{"formula": "reaction CH3CH2OH* + F* → CH3CH2O* + HF* on Ru(0001) precovered with 11.8 F per nm²", "case": "A = 1.02 nm²", "xc": "RPBE//rev-vdW-DF2", "remark": "it binds differently on the clean surface", "transition-state energy relative to that on the clean surface, both referenced to the gas phase [eV]": 1.57}
{"formula": "Al(C2H5)3* → Al(C2H5)2* + C2H5* over Al3Sc(111) terminated by Al and Sc, C2H5 precoverage 5.2 nm⁻²", "case": "A = 1.16 nm²", "xc": "RPBE//rev-vdW-DF2", "remark": "the layer rearranges into a higher form than its reference, and a lower one may exist; it binds differently on the clean surface", "transition-state energy relative to that on the clean surface, both referenced to the gas phase [eV]": 3.74}
{"formula": "the reaction MoO2(acac)2* → MoO(acac)2* + O* on Mo(321) precovered with 5.4 CO per nm²", "case": "1.67 nm² cell, acac: acetylacetonate", "xc": "r2SCAN+rVV10//rev-vdW-DF2", "remark": "the same calculation in rev-vdW-DF2 missed its lab check on clean surfaces' barriers; the surface itself rearranges; the layer rearranges into a higher form than its reference, and a lower one may exist; the clean surface was searched harder than the layer; it binds differently on the clean surface", "transition-state energy relative to that on the clean surface, both referenced to the gas phase [eV]": 2.37}
{"formula": "reaction Ni(CH2CHCH2)(Cp)* → Ni(CH2CHCH)(Cp)* + H* on Ni/Si-terminated NiSi(111) precovered with 1.9 (Cp) per nm²", "case": "A = 1.54 nm²", "xc": "rev-vdW-DF2", "remark": "this method missed its lab check on clean surfaces' barriers; the clean surface was searched harder than the layer; the clean surface's cell may differ in width", "transition-state energy relative to that on the clean surface, both referenced to the gas phase [eV]": -0.45}
{"formula": "the reaction Ir(acac)3* → Ir(CH3C(O)CC(CH3)O)(acac)2* + H* on Ir(211) precovered with 2.2 Si per nm²", "case": "1.82 nm² cell, acac: acetylacetonate", "xc": "rev-vdW-DF2", "remark": "this method missed its lab check on clean surfaces' barriers; the barrier may be far too high, as the path may not begin at the reactant's lowest pose; the clean surface was searched harder than the layer", "transition-state energy relative to that on the clean surface, both referenced to the gas phase [eV]": 0.58}
{"formula": "the reaction RhF6* → RhF5* + F* on Rh(111) precovered with 9.9 H per nm²", "case": "1.01 nm² cell", "xc": "optB88-vdW//rev-vdW-DF2", "remark": "the same calculation in rev-vdW-DF2 missed its lab check on clean surfaces' barriers; it binds differently on the clean surface", "transition-state energy relative to that on the clean surface, both referenced to the gas phase [eV]": 0.50}
{"formula": "reaction Ni(EtCp)2* → Ni(EtCp)* + (EtCp)* on Al/Ni-terminated NiAl(110) precovered with 2.4 (EtCp) per nm²", "case": "A = 1.64 nm²", "xc": "rev-vdW-DF2", "remark": "this method missed its lab check on clean surfaces' barriers; the layer rearranges into a higher form than its reference, and a lower one may exist; the search may have missed a lower arrangement of the layer; DFT didn't follow the whole path; the saddle is mainly another motion than the bond's breaking; the clean surface's value is doubtful", "transition-state energy relative to that on the clean surface, both referenced to the gas phase [eV]": 1.74}
{"formula": "AlCl3* → AlCl2* + Cl* on Al-terminated θ-CuAl2(001) with 6.8 I/nm² preadsorbed", "case": "A = 1.46 nm²", "xc": "RPBE//rev-vdW-DF2", "remark": "the saddle has no imaginary mode on a rigid slab; the surface itself rearranges; the layer rearranges into a higher form than its reference, and a lower one may exist; it binds differently on the clean surface", "transition-state energy relative to that on the clean surface, both referenced to the gas phase [eV]": 2.72}
{"formula": "the reaction SiH2I2* → SiHI2* + H* on Co/Si-terminated CoSi(100) precovered with 5.1 I per nm²", "case": "1.17 nm² cell", "xc": "r2SCAN+rVV10//rev-vdW-DF2", "remark": "the same calculation in rev-vdW-DF2 missed its lab check on clean surfaces' barriers; the layer rearranges into a higher form than its reference, and a lower one may exist; the search may have missed a lower arrangement of the layer; the slab's lower magnetic state isn't used; it binds differently on the clean surface; the clean surface's value is doubtful", "transition-state energy relative to that on the clean surface, both referenced to the gas phase [eV]": 1.92}
{"formula": "reaction SiH3Cl* → SiH2Cl* + H* on Si-terminated PtSi(011) (axes b < a < c) precovered with 15.8 Si per nm²", "case": "A = 1.58 nm²", "xc": "RPBE//rev-vdW-DF2", "remark": "the search may have missed a lower arrangement of the layer; the clean surface was searched harder than the layer", "transition-state energy relative to that on the clean surface, both referenced to the gas phase [eV]": 0.21}
{"formula": "step SiCl4* → SiCl3* + Cl* on F-precovered CsCl-type RuSi(110) (Ru/Si termination, 12.3 F nm⁻²)", "case": "A = 0.97 nm²", "xc": "RPBE//rev-vdW-DF2", "remark": "the layer has a lower arrangement that the search missed; the surface itself rearranges; counts from the reactant's rearranged layer; the top may be too high, as its layer is in a higher form than the reactant's; may include a further rebuilding of the surface; only an estimate, as no saddle converged; DFT didn't follow the whole path; the clean surface's value is doubtful; it binds differently on the clean surface", "transition-state energy relative to that on the clean surface, both referenced to the gas phase [eV]": 3.99}
{"formula": "splitting of surface-bound N(CH3)2 into adsorbed CH3NCH2 and one hydrogen adatom on the silicon-terminated (110) face of Mo3Si precovered with 8.9 carbon atoms per square nanometer", "case": "A = 1.35 nm²", "xc": "r2SCAN+rVV10//rev-vdW-DF2", "remark": "the same calculation in rev-vdW-DF2 missed its lab check on clean surfaces' barriers; the barrier may be too high, as the path starts above the reactants' lowest state; the surface itself rearranges; the layer rearranges into a higher form than its reference, and a lower one may exist; may include a further rebuilding of the surface", "transition-state energy relative to that on the clean surface, both referenced to the gas phase [eV]": -0.10}